Calculated properties

compound & space group & case & theory & remark & result \\
\hline
a single Ru adatom on Cu(111) under 1.5% of biaxial compression & - & - & transition-state theory on PBEsol with r2SCAN+rVV10's prefactor & not checked against measurements; only a scale, as the barrier is under 3 kT & surface-diffusion hop rate per path, lowest-barrier direction, 25 °C 1e+12 s⁻¹; surface-diffusion hop rate per path, lowest-barrier direction, 100 °C 1.1e+12 s⁻¹; surface-diffusion hop rate per path, lowest-barrier direction, 250 °C 1.3e+12 s⁻¹; surface-diffusion hop rate per path, lowest-barrier direction, 400 °C 1.4e+12 s⁻¹ \\
amorphous In-Zn-O with In:Zn = 1:3 & - & O atom (bonded to 1 In and 3 Zn; 3.41 Å from the defect) at interstitial H (charge -1; as a hydroxyl; nearest metals Zn at 2.2 Å, Zn at 2.4 Å, Zn at 2.4 Å, Zn at 2.4 Å and Zn at 2.4 Å) & r²SCAN & not checked against measurements; a learned potential made the glass; it may ionize in a larger cell; metals trap two of the electrons, and in HSE06 such forms are almost never as stable as charge +1; without the cell's charged background, about 0.2 eV higher per unit of positive charge; with the core hole its sign may differ & initial-state ΔBE(O 1s) vs. the O mean in the defect-free film 0.37 eV; initial-state ΔBE(O 1s) vs. the same atom without the defect 0.20 eV \\
Ru(CO)$_{5}$* dissociation to Ru(CO)$_{4}$* + CO* on RuAl(100)-Al & - & - & RPBE//rev-vdW-DF2 & this method puts whole depositions too far uphill & reaction energy for separately adsorbed reactants and products -1.00 eV \\
periodic bulk crystal of LaF$_{3}$ & P-3c1 & etch reaction LaF3(s) + PMe3(g) → LaF3(PMe3)(g) & r2SCAN+rVV10 & - & overall reaction energy per atom removed 3.68 eV \\